Q: What does r²SCAN give for one added atom of aluminum in zirconium diboride (No. 191) (occupying a B site after displacing its B atom)?
A: The Al magnetic moment is 0 Bohr magnetons, the V_rel is 24.0 Å³, the minimum Al-B distance is 2.05 Å and the minimum Al-Zr distance is 2.63 Å.

Task: estimate the PBEsol (partly with r2SCAN force constants) + T-matrix and Boltzmann transport result for Sr on Ga's site in beta-Ga2O3 (C2/m) (octahedral Ga site, charge -1, no free-carrier scattering, 1e20 defects/cm³) (remark: the same calculation in r2SCAN missed its lab check on dopants that give free carriers; the defect's scattering is probably a little low).
Answer: ⟨τ_ph-def⁻¹⟩ at 1.5 THz 11 ns⁻¹, ⟨τ_ph-def⁻¹⟩ at 2 THz 110 ns⁻¹, ⟨τ_ph-def⁻¹⟩ at 3 THz 84 ns⁻¹, ⟨τ_ph-def⁻¹⟩ at 4 THz 83 ns⁻¹ and ⟨τ_ph-def⁻¹⟩ at 6 THz 71 ns⁻¹

Q: What does r²SCAN give for an O atom (bonded to 2 In and 1 Ga; 3.69 Å from the defect) at an O vacancy with one H 2.4 Å away (charge -1; as H on metal; the missing O was bonded to 1 In, 1 Ga and 2 Zn; the metals nearest to the vacant site are In at 1.7 Å, In at 1.9 Å, Ga at 2.5 Å, In at 2.5 Å and In at 3.4 Å) in In-Ga-Zn oxide (amorphous, 3:2:1 metal atomic ratio) (remark: such values missed their lab check; a learned potential made the glass; it may ionize in a larger cell; metals trap two of the electrons, and in HSE06 such forms are almost never as stable as charge +1)?
A: The oxygen-17 quadrupolar coupling C_Q is 3.41 MHz and the quadrupolar asymmetry parameter η_Q is 0.35.

Q: What does r2SCAN+rVV10 on rescaled rev-vdW-DF2 geometries give for Ir in place of one Si atom in the top plane of the Si-terminated NbSi2(10-12) surface (Ir relaxes off the site) (remark: the same calculation in rev-vdW-DF2 missed its lab check on pure metals)?
A: The substitution energy E_sub (Ir on the Si site, elemental solid reference states) is 1.48 eV and the energy of segregation from the corresponding site 4.1 Å deep to this site (negative if favorable) is -0.06 eV.

Q: What does r2SCAN+rVV10 give for magnesium-doped Hf0.5Zr0.5O2 in the polar Pca2_1 phase, Mg on 3.12% of cation sites with compensating V_O on 1.56% of O sites (ε = +3% (biaxial), (001) film, Zr16Hf15MgO63 SQS supercell, uniform P reversal, spacer and polar layers trading places) (remark: this method missed its lab check; the path passes a structure below both polar states; real films switch at far lower fields)?
A: The intrinsic E_c from the steepest slope of the path (forward) is 38.4 MV/cm and the E_c,int from the path's maximum slope, backward direction is 25.3 MV/cm.

Q: What does LAK with a full core hole on r2SCAN geometries give for an O atom (neighbours Ga at 1.83 Å (which has 4 O), Ga at 2.01 Å (6 O), In at 2.11 Å (5 O)) in amorphous oxide of In and Ga in the atomic ratio 1:1 (defect-free quenched configuration #5, spectral broadening 1 eV, measured ZnO peak used as the energy calibration standard) (remark: such values missed their lab check; a learned potential made the glass)?
A: The O K-edge XANES peak energy (peak 5 of 5) is 542.5 eV.

Q: What does rev-vdW-DF2//r2SCAN+rVV10 give for the reaction Ca* + 2 F* + 2 H2(g) → Ca vacancy + CaH2(g) + 2 HF(g) at a top Ca atom (originally bonded to 7 F) on CaF2 (111) (lateral cell area of 1.52 nm²) (remark: r2SCAN+rVV10 missed its lab check on which materials etch)?
A: The total reaction energy per atom removed is 10.55 eV.

Task: estimate the RPBE result for a single O vacancy near where noncrystalline Al2O3 meets the (001) face of SnO (6.0 Å into the amorphous Al2O3 from interface 1, total charge 0, reaction: the O vacancy + H2 → 2 H on its cations) (remark: one path at one site in one model; not checked against measurements).
Answer: barrier for the forward reaction 0.55 eV, back-reaction barrier, E_b,rev 1.82 eV and reaction energy, ΔE -1.28 eV

Task: estimate the transition-state theory on PBEsol result for a single Sb adatom on Ti(0001) (remark: the same calculation in r2SCAN+rVV10 missed its lab check on barriers; the program warned about an electronic state).
Answer: jump rate per path along the easiest diffusion direction at 25 °C 6.7e+10 s⁻¹

Q: What does r2SCAN ΔSCF on r2SCAN+rVV10 geometries give for an O atom (bonded to N, and to Ga of the surface) of intact adsorbed N2O on bare GaN(10-10) (coverage 1.01 per nm²) (remark: its lab check passed, but had no case like this)?
A: The BE(O 1s) relative to E_vac of the surface prior to adsorption (single-line experimental calibration) is 536.40 eV.

Task: estimate the HISS result for the complex formed by S substituting for C and a C self-interstitial in 4H-silicon carbide (No. 186) (at the h site of C, total magnetic moment 0 μ_B for q = 0 and 1 μ_B for q = -1) (remark: it has rearranged away from the named sites; such values missed their lab check).
Answer: E_rel (q = 0, from the q = -1 geometry) 0.58 eV, Huang–Rhys factor S for relaxation in charge state 0 from the geometry of charge state -1 9.3, effective mode energy in charge state 0, one-dimensional 0/-1 configuration coordinate 58 meV, effective mode energy in charge state -1, one-dimensional 0/-1 configuration coordinate 56 meV and spectral width of the emission at T = 0 K (h⁺ capture, initial q = -1) 0.46 eV

Q: What does LAK on r2SCAN geometries give for a Ga atom (bonded to 4 O; 2.83 Å from the defect) at interstitial H (charge +1; as a hydroxyl; nearest metals In at 2.5 Å, In at 2.6 Å, In at 2.6 Å, In at 2.7 Å and Ga at 2.8 Å) in amorphous In-Ga-Zn oxide (In:Ga:Zn = 4:1:1) (remark: such values missed their lab check; a learned potential made the glass)?
A: The NQCC C_Q for Ga-71 is -7.5 MHz.

Task: estimate the rev-vdW-DF2//r2SCAN+rVV10 result for the reaction S(g) → S(surface) on S-adsorbed TiN(100) (θ = 8.4 S/nm², initially adsorbate-free surface) (lateral cell area of 0.71 nm²) (remark: not checked against measurements; a rebuilt layer, which a real surface needn't reach; the slab may be too thin).
Answer: average reaction energy from zero to this coverage -3.61 eV

Q: What does PBEsol on HSE06 geometries give for the complex formed by Hf substituting for Zr and La substituting for Zr in monoclinic zirconia (No. 14) (charge 0, spin 1/2, about C1 symmetry, nucleus: Zr with 7 O at 2.01 to 2.35 Å, 2.12 Å from the atom with the most spin) (remark: a lower, rearranged state exists; the isotropic part lacks core polarization)?
A: The ⁹¹Zr anisotropic hyperfine coupling constant b (A∥ = a + 2b) is -1.22 MHz.

Q: What does r²SCAN give for an O atom (bonded to 3 Ga; 3.08 Å from the defect) at an O vacancy with one H 2.2 Å away (charge -1; as H on metal; the missing O was bonded to 3 Ga; the metals nearest to the vacant site are Ga at 1.5 Å, Ga at 1.6 Å, Ga at 2.2 Å, In at 3.2 Å and Ga at 3.4 Å) in amorphous oxide of In and Ga in the atomic ratio 1:5 (remark: such values missed their lab check; a learned potential made the glass; metals trap two of the electrons, and in HSE06 such forms are almost never as stable as charge +1)?
A: The oxygen-17 quadrupolar coupling C_Q is 4.95 MHz and the quadrupolar asymmetry parameter η_Q is 0.35.

Task: estimate the HSE result for an In vacancy near the interface of HfO2 on In-terminated InAs(001) (3.5 Å into the InAs from interface 2, the lower cation-terminated (001) face of InAs against HfO2, at a site bonded to 4 As) (remark: one site in one model; this method missed its lab check).
Answer: isotropic hyperfine coupling constant A_iso of the 75As nucleus with the most spin density, charge state 0 26.1 MHz

Task: estimate the RPBE on rescaled r2SCAN geometries result for an extra B atom in amorphous Ti37Al27C36 (in one cell, at the highest saddle of the easiest endless path, with nearby atoms Al 2.15, Ti 2.21, Al 2.28, Ti 2.29 Å away, without zero-point energy) (remark: not checked against measurements; for H in metallic glasses such barriers are mostly above the measured ones; a learned potential made the glass).
Answer: Q_perm per atom, from α-rhombohedral B 1.19 eV and diffusion activation energy 2.06 eV

Task: estimate the HSE06 on r2SCAN+rVV10 geometries result for wurtzite ZnO:Li (8.33% of cation sites) with compensating O vacancies (4.17% of O sites) (fully relaxed, one Zn44Li4O46 SQS, lowest unconstrained polarization switching pathway found for 48 f.u.) (remark: not checked against measurements).
Answer: activation barrier for ferroelectric switching 40.5 meV per formula unit

Task: estimate the rev-vdW-DF2 result for the reaction Mo((CH3)3CN)2(N(CH3)2)2(g) → Mo(s) + 4/3 (CH3)3CNH2(g) + 2/3 CH3C(CH2)CH3(g) + 2 CH3NCH2(g) + 1/3 N2(g) (remark: this method missed its lab check, putting depositions too far uphill).
Answer: reaction energy without zero-point or thermal corrections 1.92 eV, reaction free energy at 200 °C with each gas at 1 bar -0.78 eV, reaction free energy at 300 °C with each gas at 1 bar -1.29 eV and reaction free energy at 400 °C with each gas at 1 bar -1.81 eV

Q: What does r2SCAN ΔSCF give for the complex formed by N substituting for O and Zr substituting for La in hexagonal lanthanum oxide (charge -2, on the O site with 6 La at 2.73 Å, atom: Zr with 1 N at 2.09 Å and 4 O at 2.09 to 2.41 Å, part of the defect) (remark: such values missed their lab check, which had only other elements)?
A: The Zr 3d BE shift referenced to the zirconium-on-lanthanum defect with charge +1 is -2.49 eV, the Zr 3d BE shift due to initial-state effects, relative to the Zr-on-La defect at q = +1 is -1.61 eV and the final-state relaxation contribution to the Zr 3d BE shift (reference: Zr on the La sublattice at charge +1) is -0.88 eV.

Task: estimate the r²SCAN result for Y diffusing by the vacancy mechanism in ruthenium aluminide (No. 221) (occupying the Al lattice site, associated with a missing Al atom) (remark: a structure wasn't relaxed in its final electronic state; in the lowest pair an atom of Ru has filled the Al vacancy and left its own site empty).
Answer: yttrium Bader net charge in the minimum-energy state 1.47 e, local magnetic moment on Y in the most stable configuration 0 Bohr magnetons, relaxation volume in the lowest-energy state 10.3 Å³, closest Y-Ru contact in the lowest-energy structure 2.65 Å and closest Y-Al contact in the lowest-energy structure 2.96 Å

Task: estimate the transition-state theory on PBEsol with r2SCAN+rVV10's prefactor result for a single Sb adatom at a B step (with a triangular microfacet) of Al(111) (remark: the same calculation in r2SCAN+rVV10 missed its lab check on barriers).
Answer: hop-over (roll-over) step-descent rate per path at 25 °C 77000 s⁻¹, hop-over (roll-over) step-descent rate per path at 100 °C 2.4e+06 s⁻¹, hop-over (roll-over) step-descent rate per path at 250 °C 1.2e+08 s⁻¹ and hop-over (roll-over) step-descent rate per path at 400 °C 1e+09 s⁻¹

Q: What does HSE06 on r2SCAN+rVV10 geometries give for gadolinium-doped Hf0.25Zr0.75O2, antipolar orthorhombic phase (Pbca), 6.25% of cation sites doped, 1.56% of oxygen sites vacant as compensation (no applied stress, one SQS realization with cell contents Zr23Hf7Gd2O63) (remark: not checked against measurements; 4f levels left out)?
A: The HOMO offset relative to the polar orthorhombic Pca2_1 phase, with levels aligned at the anions is -0.10 eV and the conduction band minimum relative to that of the polar Pca21 phase (aligned at the anions) is 0.05 eV.

Task: estimate the DD-PBE0 on HSE06 geometries result for the complex formed by Ge substituting for Y and Ge substituting for Y in C-type yttrium oxide (charge -1, spin 1/2, on the Y site with 6 O at a mean 2.28 Å and the Y site with 6 O at a mean 2.28 Å, about C1 symmetry, nucleus: O with 1 Ge at 1.84 Å and 3 Y at 2.35 to 2.44 Å, 1.84 Å from the atom with the most spin) (remark: this charge is never the stable one).
Answer: isotropic part of the ¹⁷O hyperfine tensor -56.8 MHz, anisotropic ¹⁷O hyperfine coupling constant b (A∥ = a + 2b) -14.0 MHz, e²qQ/h for ¹⁷O -4.45 MHz and Voronoi spin population of the atom 0.084 electrons